With Stillinger-Weber (force field), we obtain for CdZn6S7 (R3m) a single-crystal elastic constant C44 of 23.74 GPa, an isotropic Poisson ratio (VRH) of 0.346, a polycrystalline longitudinal sound velocity of 5.160 km s⁻¹, a v_t (polycrystal) of 2.503 km s⁻¹ and a Debye characteristic temperature from elastic data of 306.2 K.
Calculations on tetragonal SnNbTi2 (P4/mmm, tetragonal) with PET-OMat-S (machine-learned potential) yield a single-crystal elastic constant C44 of 64.01 GPa, an isotropic Poisson ratio (VRH) of 0.305, a polycrystalline longitudinal sound velocity of 5.204 km s⁻¹, a v_t (polycrystal) of 2.757 km s⁻¹ and a Debye characteristic temperature from elastic data of 347.4 K.
Calculations on tetragonal ZnGa6La (P4/mmm, tetragonal) with PET-MAD-S 1.6 (machine-learned potential) yield a single-crystal elastic constant C44 of 43.73 GPa and an isotropic Poisson ratio (VRH) of 0.339.
Calculations on LaHgSi (P63/mmc) with PET-OMat-S (machine-learned potential) yield a single-crystal elastic constant C44 of 51.91 GPa, an isotropic Poisson ratio (VRH) of 0.242, a polycrystalline longitudinal sound velocity of 4.013 km s⁻¹, a v_t (polycrystal) of 2.340 km s⁻¹ and a Debye characteristic temperature from elastic data of 264.4 K.
Calculations on tetragonal Cu4P (I4/m, tetragonal) with MACE-MPA-0 (machine-learned potential) yield a single-crystal elastic constant C44 of 41.96 GPa, an isotropic Poisson ratio (VRH) of 0.397, a polycrystalline longitudinal sound velocity of 4.629 km s⁻¹, a v_t (polycrystal) of 1.917 km s⁻¹ and a Debye characteristic temperature from elastic data of 281.4 K.
With MACE-MPA-0 (machine-learned potential), we obtain for Rh8PdPt (P4/m) a single-crystal elastic constant C44 of 159.2 GPa, an isotropic Poisson ratio (VRH) of 0.294, a polycrystalline longitudinal sound velocity of 5.733 km s⁻¹, a v_t (polycrystal) of 3.098 km s⁻¹ and a Debye characteristic temperature from elastic data of 423.3 K.
With DFT (PBEsol), we obtain for cubic AuSrBaAs (F-43m, cubic) a single-crystal elastic constant C44 of 20.18 GPa, an isotropic Poisson ratio (VRH) of 0.267, a polycrystalline longitudinal sound velocity of 3.268 km s⁻¹, a v_t (polycrystal) of 1.843 km s⁻¹ and a Debye characteristic temperature from elastic data of 199.9 K.
With N12, we obtain for Ba3AsCl3 (Pm-3m) a single-crystal elastic constant C44 of 11.44 GPa, an isotropic Poisson ratio (VRH) of 0.255, a polycrystalline longitudinal sound velocity of 3.692 km s⁻¹, a v_t (polycrystal) of 2.117 km s⁻¹ and a Debye characteristic temperature from elastic data of 209.3 K.
Calculations on trigonal TiTaSiC3 (P3m1, trigonal) with PET-OMat-S (machine-learned potential) yield a single-crystal elastic constant C44 of 42.18 GPa, an isotropic Poisson ratio (VRH) of 0.325, a polycrystalline longitudinal sound velocity of 6.417 km s⁻¹, a v_t (polycrystal) of 3.268 km s⁻¹ and a Debye characteristic temperature from elastic data of 467.8 K.
Calculations on In3Ga3Al2As8 (R3m) with PET-OMAD-S (machine-learned potential) yield a single-crystal elastic constant C44 of 26.09 GPa, an isotropic Poisson ratio (VRH) of 0.283, a calculated Vickers hardness (empirical relation) of 4.548 GPa, a polycrystalline longitudinal sound velocity of 4.440 km s⁻¹, a v_t (polycrystal) of 2.443 km s⁻¹ and a Debye characteristic temperature from elastic data of 277.9 K.
With r2SCAN meta-GGA, we obtain for chalcopyrite TlCuSe2 a single-crystal elastic constant C44 of 28.27 GPa, an ω_max(Γ) of the simulation cell of 190.8 cm^-1, an isotropic Poisson ratio (VRH) of 0.317, a polycrystalline longitudinal sound velocity of 3.252 km s⁻¹, a v_t (polycrystal) of 1.682 km s⁻¹ and a Debye characteristic temperature from elastic data of 190.0 K.
With PET-MAD-S 1.6 (machine-learned potential), we obtain for tetragonal Pt3BaP (P4mm, tetragonal) a single-crystal elastic constant C44 of 52.37 GPa, an isotropic Poisson ratio (VRH) of 0.363, a polycrystalline longitudinal sound velocity of 3.620 km s⁻¹, a v_t (polycrystal) of 1.678 km s⁻¹ and a Debye characteristic temperature from elastic data of 209.4 K.
Calculations on rhombohedral SnPbSSe (R-3m, rhombohedral) with PET-MAD-S 1.6 (machine-learned potential) yield a single-crystal elastic constant C44 of 38.50 GPa, an isotropic Poisson ratio (VRH) of 0.290, a polycrystalline longitudinal sound velocity of 3.546 km s⁻¹, a v_t (polycrystal) of 1.927 km s⁻¹ and a Debye characteristic temperature from elastic data of 213.1 K.
Calculations on rhombohedral Sn2FeLiO6 (R3, rhombohedral) with rigid-ion Morse (force field) (remark: not the ground state) yield a single-crystal elastic constant C44 of 65.96 GPa, an isotropic Poisson ratio (VRH) of 0.285, a polycrystalline longitudinal sound velocity of 6.581 km s⁻¹, a v_t (polycrystal) of 3.608 km s⁻¹ and a Debye characteristic temperature from elastic data of 538.6 K.
Calculations on rhombohedral BeHg4S4Se (R3m, rhombohedral) with DFT (PBEsol) yield a single-crystal elastic constant C44 of 16.98 GPa, an isotropic Poisson ratio (VRH) of 0.368, a polycrystalline longitudinal sound velocity of 3.446 km s⁻¹, a v_t (polycrystal) of 1.574 km s⁻¹ and a Debye characteristic temperature from elastic data of 184.2 K.
Calculations on tetragonal Al5HfTaTi (P4/mmm, tetragonal) with PET-OMat-S (machine-learned potential) yield a single-crystal elastic constant C44 of 84.14 GPa, an isotropic Poisson ratio (VRH) of 0.266, a polycrystalline longitudinal sound velocity of 5.461 km s⁻¹, a v_t (polycrystal) of 3.084 km s⁻¹ and a Debye characteristic temperature from elastic data of 397.9 K.
With PET-OMat-S (machine-learned potential), we obtain for tetragonal InRh4HfMg2 (P4/mmm, tetragonal) a single-crystal elastic constant C44 of 76.88 GPa, an isotropic Poisson ratio (VRH) of 0.292, a polycrystalline longitudinal sound velocity of 4.926 km s⁻¹, a v_t (polycrystal) of 2.670 km s⁻¹ and a Debye characteristic temperature from elastic data of 351.4 K.
Calculations on cubic IrTiTa2 (Fm-3m, cubic) with HSE12s yield a single-crystal elastic constant C44 of 58.17 GPa, an isotropic Poisson ratio (VRH) of 0.377, a polycrystalline longitudinal sound velocity of 4.604 km s⁻¹, a v_t (polycrystal) of 2.045 km s⁻¹ and a Debye characteristic temperature from elastic data of 272.4 K.
With PET-OMat-S+D3(BJ) (machine-learned potential), we obtain for trigonal Mg5SrSb4 (P-3m1, trigonal) a single-crystal elastic constant C44 of 23.20 GPa, an isotropic Poisson ratio (VRH) of 0.299, a polycrystalline longitudinal sound velocity of 4.147 km s⁻¹, a v_t (polycrystal) of 2.221 km s⁻¹ and a Debye characteristic temperature from elastic data of 245.2 K.
With PET-OMat-S (machine-learned potential), we obtain for hexagonal Al3PdZr3Si2 (P-62m, hexagonal) a single-crystal elastic constant C44 of 82.07 GPa, an isotropic Poisson ratio (VRH) of 0.341, a polycrystalline longitudinal sound velocity of 5.885 km s⁻¹, a v_t (polycrystal) of 2.889 km s⁻¹ and a Debye characteristic temperature from elastic data of 374.4 K.
Calculations on hexagonal Y3La (P-6m2, hexagonal) with SevenNet-l3i5 (machine-learned potential) yield a single-crystal elastic constant C44 of 11.36 GPa, an isotropic Poisson ratio (VRH) of 0.352, a polycrystalline longitudinal sound velocity of 3.239 km s⁻¹, a v_t (polycrystal) of 1.549 km s⁻¹ and a Debye characteristic temperature from elastic data of 160.4 K.
With PET-OMAD-S (machine-learned potential), we obtain for tetragonal YCaSe2 (P4/mmm, tetragonal) a single-crystal elastic constant C44 of 23.11 GPa, an isotropic Poisson ratio (VRH) of 0.286, a polycrystalline longitudinal sound velocity of 4.842 km s⁻¹, a v_t (polycrystal) of 2.652 km s⁻¹ and a Debye characteristic temperature from elastic data of 306.4 K.
With PET-OMat-S (machine-learned potential), we obtain for MgIn2P2 (R-3m) a single-crystal elastic constant C44 of 18.44 GPa, an isotropic Poisson ratio (VRH) of 0.293, a polycrystalline longitudinal sound velocity of 4.459 km s⁻¹, a v_t (polycrystal) of 2.414 km s⁻¹ and a Debye characteristic temperature from elastic data of 280.6 K.
Calculations on tetragonal RbCs3N6Br2 (P4, tetragonal) with PET-OMat-S (machine-learned potential) yield a single-crystal elastic constant C44 of 3.89 GPa, an isotropic Poisson ratio (VRH) of 0.276, a polycrystalline longitudinal sound velocity of 2.613 km s⁻¹, a v_t (polycrystal) of 1.453 km s⁻¹ and a Debye characteristic temperature from elastic data of 158.1 K.
Calculations on trigonal ZnCd2S2Te (P3m1, trigonal) with PET-OMAD-S (machine-learned potential) yield a single-crystal elastic constant C44 of 16.03 GPa, an isotropic Poisson ratio (VRH) of 0.351, a polycrystalline longitudinal sound velocity of 3.859 km s⁻¹, a v_t (polycrystal) of 1.850 km s⁻¹ and a Debye characteristic temperature from elastic data of 209.8 K.
Calculations on rhombohedral ZnPdLu2O6 (R-3, rhombohedral) with MACE-MPA-0 (machine-learned potential) yield a single-crystal elastic constant C44 of 38.77 GPa, an ω_max(Γ) of the simulation cell of 551.2 cm^-1, an isotropic Poisson ratio (VRH) of 0.336, a polycrystalline longitudinal sound velocity of 4.838 km s⁻¹, a v_t (polycrystal) of 2.403 km s⁻¹ and a Debye characteristic temperature from elastic data of 348.4 K.
Calculations on Al4As3Sb (P-4m2) with PET-OMAD-S (machine-learned potential) yield a single-crystal elastic constant C44 of 43.86 GPa, an isotropic Poisson ratio (VRH) of 0.270, a calculated Vickers hardness (empirical relation) of 5.023 GPa, a polycrystalline longitudinal sound velocity of 5.224 km s⁻¹, a v_t (polycrystal) of 2.931 km s⁻¹ and a Debye characteristic temperature from elastic data of 335.0 K.
Calculations on Y6TeS12 (R-3) with r2SCAN meta-GGA yield a single-crystal elastic constant C44 of 26.29 GPa, an isotropic Poisson ratio (VRH) of 0.344, a polycrystalline longitudinal sound velocity of 5.135 km s⁻¹, a v_t (polycrystal) of 2.505 km s⁻¹ and a Debye characteristic temperature from elastic data of 290.8 K.
With MACE-MPA-0 (machine-learned potential), we obtain for tetragonal TcNaRb2O4 (I-4, tetragonal) a single-crystal elastic constant C44 of 13.32 GPa, an isotropic Poisson ratio (VRH) of 0.329, a polycrystalline longitudinal sound velocity of 3.614 km s⁻¹, a v_t (polycrystal) of 1.826 km s⁻¹ and a Debye characteristic temperature from elastic data of 226.5 K.
With r2SCAN meta-GGA, we obtain for cubic Ir3W (Pm-3m, cubic) a single-crystal elastic constant C44 of 259.2 GPa, an isotropic Poisson ratio (VRH) of 0.252, a polycrystalline longitudinal sound velocity of 5.585 km s⁻¹, a v_t (polycrystal) of 3.216 km s⁻¹ and a Debye characteristic temperature from elastic data of 435.3 K.
Calculations on tetragonal ZnNiY2C (P4/mmm, tetragonal) with MACE-MPA-0 (machine-learned potential) yield a single-crystal elastic constant C44 of 33.23 GPa, an isotropic Poisson ratio (VRH) of 0.292, a polycrystalline longitudinal sound velocity of 4.882 km s⁻¹, a v_t (polycrystal) of 2.647 km s⁻¹ and a Debye characteristic temperature from elastic data of 334.3 K.
With PET-OMat-S (machine-learned potential), we obtain for rhombohedral Al4In3As7 (R3m, rhombohedral) a single-crystal elastic constant C44 of 28.14 GPa, an isotropic Poisson ratio (VRH) of 0.268, a calculated Vickers hardness (empirical relation) of 4.760 GPa, a polycrystalline longitudinal sound velocity of 4.728 km s⁻¹, a v_t (polycrystal) of 2.660 km s⁻¹ and a Debye characteristic temperature from elastic data of 297.4 K.